At the DFT-r2SCAN level, Cd₇SSe₅Te (space group R3m, #160) shows a N(E) within ~0.4 eV of EF of 0.120 states/eV per atom.
According to MVS, SrCaSnPbTe₄ (space group P2/m, #10) has a me* of 0.28 m_0.
At the DFT-r2SCAN level, Nb₂TiCrN₄ (space group Imma, #74) shows a formation enthalpy of -1.25 eV atom⁻¹.
According to MACE-MPA-0 (machine-learned potential), Cs₄Li₂PBi (space group Amm2, #38) has an atomic volume of 41.6 Å³/atom.
At the DFT-PBEsol level, MgCd2HgSe4 (space group P3m1) shows a bulk modulus B of 51 GPa.
At the DFT-PBEsol level, La₄Cu₄O₄SSe₃ (space group P4mm, #99) shows a hole eff. mass (directional harmonic avg.) of 0.586 m_0.
At the PBE0@PBE level, WZ aluminum arsenide (+1% axial strain in the [0001] direction) shows a calculated energy band gap of 2.94 eV. When unstrained AlAs (zincblende, F-43m) is measured, the band gap is 2.15 eV (298 K).
According to DFT-r2SCAN, NaLiAuF₆ (space group P-31c, #163) has a formation enthalpy of -1.97 eV atom⁻¹.
At the PBEsol+DMFT level, Zr₂VTe₄ (space group P-1, #2) shows a largest persistent d-electron local moment in the paramagnet of 2.623 μ_B and a largest instantaneous d-shell magnetic moment of 2.929 μ_B.
According to LC-ωPBE, ordered Ga₀.₅Al₀.₅P₀.₂₅As₀.₇₅ (space group P3m1, #156) (+2% axial strain in the [0001] direction) has a calculated energy band gap of 6.08 eV.
According to PBEsol+DMFT, Co₁₃Ir₃ (space group P4/mmm, #123) has a largest persistent d-electron local moment in the paramagnet of 1.471 μ_B, a largest instantaneous d-shell magnetic moment of 1.843 μ_B and a quasiparticle mass enhancement 1/Z of 4.134.
According to CHGNet 0.3.0+D3(BJ) (machine-learned potential), C4Cl3CoO4Si (space group R3) has an atomic volume of 18.8 Å³/atom.
According to DFT-r2SCAN, Mn₆FeInO₂ (space group Fm-3m, #225) (biaxial ε∥ = -2.4%, (001) plane) has a magnetic moment per atom of 2.44 μB per atom.
According to DFT-r2SCAN, MgCd (space group P4/mmm) has an isotropic aggregate VP of 3.423 km/s, an aggregate shear-wave velocity VS of 1.438 km/s and a Debye temperature from elastic constants of 175.7 K.
At the DFT-r2SCAN level, CaAgAuGeS₄ (space group C2, #5) shows a formation enthalpy of -0.80 eV atom⁻¹.
According to DFT-PBEsol, Zr5Se4 (space group I4/m) (-1% uniaxial strain along [110]) has a N(E) within ~0.2 eV of EF of 0.628 states/eV per atom, a strain-induced change in total energy of 0.627 meV/atom and a σ_uniaxial (tensile > 0) of -0.897 GPa.